Simulation summary

rev-vdW-DF2 run on reaction MoO2(acac)2* + O* → MoO2(acac)* + CH3C(O)2CHC(CH3)O* on Mo(110), acac: acetylacetonate (remark: the saddle has no imaginary mode on a rigid slab) finished: Mo-O separation at the saddle point for the dissociating bond = 3.25 Å, d_TS(C-O), forming bond = 1.50 Å, net charge on the adsorbate at the saddle point (Bader partitioning) = -3.80 e, zero-point energy correction to the forward activation energy = -0.03 eV